Computed values

compound; symmetry; method; remark; result
RbPbH2; C2; r2SCAN+SOC; doubtful; m_h* (harmonic average over directions) 1.453 m0
WTaB2; C2; DFT (r2SCAN); -; average volume per atom 10.8 Å³/atom